Calculations on Li2PdZnO4 (P2/m) with MACE-MPA-0 (machine-learned potential) yield a GH of 37.67 GPa, a polycrystalline Young's modulus (Hill) of 99.89 GPa, a maximum zone-centre vibrational frequency of the computational cell of 470.9 cm^-1, a Hill-averaged Poisson ratio of 0.326, a longitudinal wave velocity of the polycrystalline aggregate of 5.243 km/s and a vt (polycrystal) of 2.665 km/s.